{"compound": "Cu3Co4O12", "space_group": "Im-3", "method": "r²SCAN+U", "ħω_p (intraband, unscreened) [eV]": 1.53, "lowest plasmon energy [eV]": 8.30, "absorptance averaged over the solar spectrum in the opaque limit [%]": 68, "T_vis of a 10 nm film [%]": 42, "mean imaginary part of the interband dielectric function from 800 to 2500 nm": 6.0}
{"compound": "PtZn2Al", "space_group": "Pmmn", "method": "r²SCAN", "perceptual lightness L*": 79, "CIELAB a* (+ red, − green)": 1, "CIELAB yellow-blue coordinate b*": 0.00, "chroma (C*ab)": 1}
{"compound": "NaLaCdCl6", "space_group": "P-31c", "method": "r²SCAN+rVV10", "number of electrons in occupied 5d states per La atom": 1.5, "number of electrons in occupied 4f states per La atom": 0.2, "mean energy of the filled lanthanum 4f states measured from the valence band edge [eV]": -0.70, "number of electrons in occupied 4d states per Cd atom": 10, "mean energy of the filled cadmium 4d states measured from the valence band edge [eV]": -6.23, "number of electrons in occupied 3p states per Cl atom": 5.6}
{"compound": "Ru2NbIn", "space_group": "Fm-3m", "method": "r²SCAN", "imaginary part of the dielectric constant due to interband transitions at 3 eV": 40, "imaginary part of the dielectric constant due to interband transitions at 5 eV": 11}